DFT results

When the band of the torsion of OH bonded to Hf (mixed with the motion of the slab's own bonds; one mode per cell) at the reacting site before the step O-H* + SiH3(NSi2H6) → O-SiH3* + disilazane on hydroxylated ($\bar{1}$11)-oriented monoclinic HfO$_{2}$ surface with 2.3 × 10¹⁴ terminal and 2.3 × 10¹⁴ bridging OH per cm² (supercell cross-section 1.3 nm²) is calculated with r²SCAN+rVV10 (remark: such values missed their lab check in r2SCAN+rVV10; less sure, as it couples to atoms that were held), the ω$_{harm}$ is 552 cm^-1. When the band of the O-H stretch of weakly hydrogen-bonded OH bonded to Si (the lower in wavenumber of 2 such; 2 modes per cell) at the reacting site before the step O-H* + HfCp(NMe2)3 → O-Hf(C5H5)(NMe2)2* + HNMe2 on SiO$_{2}$(101) (α-cristobalite, 4.9 single silanols/nm²) (supercell cross-section 1.6 nm²) is calculated with GGA-PBEsol (remark: such values missed their lab check in r2SCAN+rVV10), the intensity-weighted average harmonic wavenumber is 3492 cm^-1. When the band of the Hf-O stretch of O bonded to C and Hf (mixed with the motion of the slab's own bonds; skeletal bend at Al bonded to six O; 2 modes per cell) at the reacting site after the step O-H* + Hf(OMe)4 → O-Hf(OMe)3* + MeOH on hydroxylated (0001) surface of α-Al$_{2}$O$_{3}$ at a bridging OH coverage of 15.3 nm⁻² (supercell cross-section 1.4 nm²) is calculated with r²SCAN+rVV10 (remark: such values missed their lab check in r2SCAN+rVV10; the product may have lower forms; less sure, as it couples to atoms that were held), the intensity-weighted average harmonic wavenumber is 434 cm^-1 and the harmonic frequency with H replaced by D is 422 cm^-1. When the band of the antisymmetric C-H stretch of CH2 bonded to two C (mixed with the antisymmetric C-H stretch of CH3 bonded to C; one mode per cell) at the reacting site after the step N-H* + Si(nPr)(OMe)3 → N-Si(nPr)(OMe)2* + MeOH on NH$_{2}$/NH-terminated β-Si$_{3}$N$_{4}$(0001) (6.0 NH$_{2}$ nm⁻², 6.0 NH nm⁻²) (supercell cross-section 1.5 nm²) is calculated with rev-vdW-DF2 (remark: such values missed their lab check in r2SCAN+rVV10; the product may have lower forms), the ω$_{harm}$ is 2964 cm^-1. When lanthanum-site silicon neighboring oxygen-site nitrogen (Si$_{\mathrm{La}}$–N$_{\mathrm{O}}$) in A-type La$_{2}$O$_{3}$ (charge 0, at a 4-fold site of O, C1 but nearly Cs symmetry, local vibrational mode: the 2nd highest of 5) is calculated with r2SCAN meta-GGA (remark: its lab check passed, but had no case like this), the harmonic vibrational wavenumber is 788 cm^-1 and the harmonic vibrational frequency with silicon-30 substituted for the defect's silicon-28 atom is 776 cm^-1.